First-principles data

| crystal | symmetry | functional | harmonic mean of the directional hole effective masses [m_e] |
|---|---|---|---|
| Li2TeCl6 | P-31m, #162 | vdW-DF-cx | 2.832 |